DFT results

At the HSE level, the (N_O–Mg_Zr) defect complex in monoclinic ZrO2 (lowest-energy configuration for each charge state) (remark: not checked against measurements) shows a relaxation volume for q = +1, E_F at the VBM of 2.7 Å³, a relaxation volume in charge state +1 with the Fermi level at the conduction band minimum of 2.1 Å³, a linear strain dependence of the formation energy under in-plane biaxial tension on (001), defect charge +1, Fermi level pinned at the valence band edge of -108 meV/% and a slope of defect formation energy vs. tensile strain, uniaxial stress along [100], charge +1, Fermi level at the valence band edge of -76 meV/%.